Simulation summary

TaAlRu (Pmma) was studied in r2SCAN, where its density of states within about 0.4 eV of the Fermi energy equals 0.581 states/eV per atom, its arithmetic mean of the Voigt and Reuss shear moduli equals 80.09 GPa, its VRH-averaged elastic modulus E equals 211.3 GPa, its VRH Poisson's ratio equals 0.319, its longitudinal wave velocity of the polycrystalline aggregate equals 5.221 km/s and its speed of sound (shear waves, polycrystal) equals 2.690 km/s.
tetragonal Co2PtPd (P4/mmm, No. 123) (magnetic ordering: ferromagnetic) was studied in PBEsol, where its density of states within about 0.4 eV of the Fermi energy equals 1.210 states/eV per atom, its spin polarisation in the vicinity of the Fermi level equals -64.12 % and its maximum spin magnetic moment on a single atom equals 1.883 Bohr magnetons.
Within TASK, monoclinic ReSTe (Cm, No. 8) is found to have a density of states within about 0.4 eV of the Fermi energy of 0.257 states/eV per atom.
UWB4 (Cmmm) was studied in OFR2, where its density of states within about 0.4 eV of the Fermi energy equals 0.683 states/eV per atom, its spin polarisation in the vicinity of the Fermi level equals 20.61 % and its maximum spin magnetic moment on a single atom equals 1.034 Bohr magnetons.
trigonal ZrV3S5Te3 (P3m1, No. 156) was studied in SCAN+rVV10, where its density of states within about 0.4 eV of the Fermi energy equals 0.393 states/eV per atom, its spin polarisation in the vicinity of the Fermi level equals 25.34 % and its maximum spin magnetic moment on a single atom equals 1.252 Bohr magnetons.
orthorhombic MnAg6Pt2 (Immm, No. 71) (magnetic ordering: ferromagnetic) was studied in vdW-DF2, where its density of states within about 0.4 eV of the Fermi energy equals 0.355 states/eV per atom, its spin polarisation in the vicinity of the Fermi level equals -19.88 % and its maximum spin magnetic moment on a single atom equals 3.873 Bohr magnetons.
Sc3SiSe2 (C2/c) was studied in r2SCAN, where its density of states within about 0.4 eV of the Fermi energy equals 0.333 states/eV per atom.
Within HSE12s, orthorhombic MgSc5Ni3Au3 (Imm2, No. 44) (constrained to the MgSc5Cu3Ni3 lattice) is found to have a density of states within about 0.4 eV of the Fermi energy of 0.467 states/eV per atom.
tetragonal NbMnNi2 (I4/mmm, No. 139) (parallel (FM) spin order) was studied in rVV10, where its density of states within about 0.4 eV of the Fermi energy equals 0.839 states/eV per atom, its spin polarisation in the vicinity of the Fermi level equals -21.79 % and its maximum spin magnetic moment on a single atom equals 2.174 Bohr magnetons.
triclinic Ta6S (P-1, No. 2) was studied in HSE06, where its density of states within about 0.4 eV of the Fermi energy equals 0.428 states/eV per atom.
AuAg2Sn3 (P63/mmc) (on the lattice of AuCu2Sn3) was studied in MS1, where its density of states within about 0.4 eV of the Fermi energy equals 0.300 states/eV per atom.
orthorhombic Pt2CoPdNi4Si4 (Amm2, No. 38) ((001) biaxial strain, ε∥ = +1%, ε⊥ = 0) was studied in PBEsol, where its density of states within about 0.4 eV of the Fermi energy equals 0.378 states/eV per atom, its energy difference ΔE with respect to the unstrained lattice equals 3.588 meV per atom and its avg. in-plane stress (+ = tension) equals 4.565 GPa.
Within PBEsol, monoclinic In3TiSn2O6 (C2/m, No. 12) (C2/m site ordering, fraction of unlike pairs = 67%) is found to have a density of states within about 0.4 eV of the Fermi energy of 0.246 states/eV per atom and a maximum spin magnetic moment on a single atom of 0.510 Bohr magnetons.
Within HSE06, Nb2MoReTe8 (P3m1) is found to have a density of states within about 0.4 eV of the Fermi energy of 0.240 states/eV per atom, a spin polarisation in the vicinity of the Fermi level of -3.96 % and a maximum spin magnetic moment on a single atom of 0.732 Bohr magnetons.
cubic InFeIr2 (Pm-3m, No. 221) was studied in vdW-DF-C09, where its density of states within about 0.4 eV of the Fermi energy equals 0.793 states/eV per atom, its spin polarisation in the vicinity of the Fermi level equals -48.65 % and its maximum spin magnetic moment on a single atom equals 3.141 Bohr magnetons.
TaW2Mo13 (P4/mmm) was studied in OFR2 (remark: doubtful), where its density of states within about 0.4 eV of the Fermi energy equals 0.580 states/eV per atom.